Task: estimate the MACE-MPA-0+D3(BJ) (machine-learned potential) result for KNaTaNbO$_{6}$ [R3m] (remark: doubtful: the cell and its end members may not have kept one structure).
Answer: K$_{2}$TaNbO$_{6}$–Na$_{2}$TaNbO$_{6}$ mixing energy (R3m endmembers as reference) 3.708 meV/atom